Within r2SCAN, MgHg2Pb2S5 (Imm2) is found to have a calculated minimum direct band gap of 1.139 eV.
trigonal Nb₂S₇SeTa₂ (P3m1) was studied in optB86b-vdW, where its calculated VBM–CBM gap equals 0.00 eV.
Within PBEsol, orthorhombic AuBrCs₂ (Cmcm) is found to have a minimum optical phonon frequency ω_min at the Γ point (imaginary modes negative) of 14.65 cm⁻¹.
Within r2SCAN, tetragonal N₂NbZr (P4/mmm) (+2.25% shear strain between [110] and [001]) (remark: without LO-TO splitting) is found to have an ω_max(Γ) of 517 cm⁻¹.
Within PBEsol, tetragonal Se₄VY (I4₁/amd) is found to have a G_VRH of 15.94 GPa, a VRH-averaged elastic modulus E of 43.35 GPa, a C11 of 95.26 GPa, a C12 of 17.09 GPa and a C13 of 34.29 GPa.
Within r2SCAN, orthorhombic Bi₄O₄S₃ (Amm2) (remark: doubtful) is found to have a hole effective mass mh* harmonically averaged over directions of 0.659 m0.
trigonal AlMo₂N₄Zr (P3m1) was studied in HISS+SOC, where its calculated VBM–CBM gap equals 0.00 eV.
monoclinic F₂NbO₈TaZr₂ (P2) was studied in SevenNet-l3i5 (machine-learned potential), where its polycrystalline transverse sound velocity equals 3.263 km/s and its Debye temperature ΘD from the average sound velocity equals 453.0 K.
Within SCAN, hexagonal AlSi₂Zr₆ (P6̄2m) is found to have a formation energy from the elements of -0.58 eV atom⁻¹.
tetragonal GeSiTi₂W₂ (P4mm) was studied in PBEsol, where its bulk resistivity × MFP, c direction equals 18.27 10⁻¹⁶ Ω m².
Ga6Se5S (Cm) was studied in HSE06+D3(BJ), where its calculated VBM–CBM gap equals 1.83 eV.
rhombohedral Ag₂GaSr (R3̄m) (+0.8% uniaxial strain along [1-100]) was studied in PBEsol, where its calculated VBM–CBM gap equals 0.00 eV.